First-principles data

formula, symmetry, system, theory, remark, result
rhombohedral Ti3SnO8, R-3, -, DFT (PBE), doubtful: it includes the strain energy of another functional's geometry, formation energy per atom -2.46 eV atom⁻¹
rhombohedral GeSi3C3Sn (11-20), R3m, 5.0 Å thick film, MACE-MPA-0 (machine-learned potential), -, surface energy per unit area 1.16 J/m^2
GeSSe, C2, "neutral Li interstitial, 36-atom cell, from the pure elements", DFT (PBEsol), -, defect formation enthalpy ΔHf -1.05 eV
tetragonal V2CB (110), P4/mmm, 8.4 Å thick film, CHGNet 0.3.0 (machine-learned potential), -, surface energy per unit area 1.36 J/m^2